Computed values

Compound & Space group & System & Functional & Remark & Defect formation energy [eV] \\
\hline
ordered In$_{0.5}$Al$_{0.5}$S & Pnma & neutral Al vacancy, 32-atom supercell, referenced to the pure elements & rVV10 & doubtful & 2.41 \\